crystal	space group	theory	mean electron mass [m_e]
monoclinic calcium technetium oxide Ca2Tc3O8	C2/m	r2SCAN meta-GGA	12.00
monoclinic barium tungsten oxide Ba2W3O10	C2/m	r2SCAN+U	2.20